Simulation summary

- m-hafnium(IV) oxide, H interstitial neighboring a W atom occupying a Hf lattice site (Hᵢ–W_Hf), total magnetic moment 1 μB for q = -2 and 0 μB for q = -3: HISS (remark: the host also self-traps holes; such values missed their lab check) vertical emission energy if radiative (hole capture at charge -3) 5.03 eV
- 3C-carborundum (F4̄3m), H interstitial (Hᵢ), spin state with total moment 1 μB for defect charge 0 and 0 μB for defect charge -1, metastable form of the defect at charge 0: HISS (remark: one charge is never the lowest (negative U); such values missed their lab check) vertical emission energy if radiative (electron capture at charge 0) 0.86 eV, vertical photoionization energy (electron release from charge -1) 2.06 eV, vertical emission energy if radiative (hole capture at charge -1) 0.70 eV, vertical photoionization energy (hole release from charge 0) 1.90 eV
- diamond cubic elemental silicon (Fd3̄m), C interstitial neighboring substitutional In (Cᵢ–In_Si), total magnetic moment 1 μB for q = 0 and 0 μB for q = -1: DD-r²SCAN (remark: such values missed their lab check) vertical emission energy if radiative (electron capture at charge 0) 0.39 eV, vertical photoionization energy (electron release from charge -1) 0.58 eV, vertical emission energy if radiative (hole capture at charge -1) 0.56 eV, vertical photoionization energy (hole release from charge 0) 0.76 eV